Calculated properties

At the DFT (PBEsol) level, CdHg2ZnTe3S (space group Pm) shows a polycrystalline transverse sound velocity of 1.500 km/s and a θ_D^el of 161.1 K.